Calculated properties

magnesium germanium nitride (MgGeN$_2$) (R3m)
functional: RPA@r²SCAN
heat of formation: -0.48 eV/atom

SrCaCd2 (Amm2)
functional: BEEF-vdW
heat of formation: -0.31 eV/atom